Simulation summary

crystal & space group & functional & volume [Å³/atom] \\
\hline
TiPt3Cu2 & Cmmm, No. 65 & DFT-LDA & 13.4 \\